amorphous SiO2 surface carrying 4.1 × 10¹⁴ OH/cm², band of the Si-O stretch of O bonded to Ru and Si (the higher in wavenumber of 2 such; one mode per cell) at the reacting site after the step O-H* + O-Ru(EtCp)* → (O)2Ru* + EtCpH (earlier: Ru(EtCp)(dmpd) binds at O-H and loses dmpd as Hdmpd; dmpd = 2,4-dimethylpentadienyl), 1.5 nm² per periodic cell by GGA-PBEsol (remark: not checked against measurements; one small patch, and a learned potential made the glass; the product may have lower forms) -> IR intensity per cell from the dynamic dipole normal to the surface 84 km/mol